According to vdW-DF2, W3P2N (P-62c) (remark: doubtful: it includes the strain energy of another functional's geometry) has an energy of mixing from WN and WP in the P-6m2 structure of 198.1 meV/atom.